Computed values

r²SCAN predicts that the Na_{Ca}-O_{F} complex in cubic CaF2 (No. 225) (charge +2, Cs symmetry, local vibrational mode: the highest of 2, mainly a stretch of F-O) (remark: the structure may be metastable in r2SCAN; the structure changed as it relaxed) has an isotopic shift in harmonic frequency when the defect's ¹⁶O is replaced by ¹⁸O of -28.0 1/cm.
r²SCAN predicts that the H_{i}-N_{i} complex in wurtzite AlN (charge +1, C1 symmetry, local vibrational mode: the 2nd highest of 4, a bend or wag of H across its bond to N) has a Δω_harm (H→D at the defect) of -393.4 1/cm, a harmonic H/D frequency ratio with the defect's H replaced by D of 1.339, a Δω_harm (¹⁴N → ¹⁵N at the defect N) of -2.3 1/cm and a change in harmonic vibrational wavenumber when one ¹⁴N lying 1.35 Å from the defect's nitrogen is replaced by ¹⁵N of -3.4 1/cm.
r²SCAN gives the B_{Mg}-Ti_{Mg} complex in cubic MgO (No. 225) (charge +3, Cs symmetry, local vibrational mode: the 2nd highest of 4) (remark: its lab check passed, but had no case like this) a ¹¹B→¹⁰B isotope shift of the harmonic frequency for the defect's B atom of 41.6 1/cm and a harmonic isotopic shift on replacing ¹⁶O with ¹⁸O at a site 1.41 Å from the defect's B of -8.3 1/cm.
r²SCAN gives Al on Ge's site next to interstitial H in diamond-cubic Ge (Fd-3m) (at the measured lattice, charge 0, Cs symmetry, local vibrational mode: the 2nd highest of 5, a bend or wag of H across its bonds to Ge and Al) (remark: the cell may be too small; less sure, as it changed much with one k-point) a Δω_harm (H→D at the defect) of -155.6 1/cm and a harmonic H/D frequency ratio with the defect's H replaced by D of 1.312.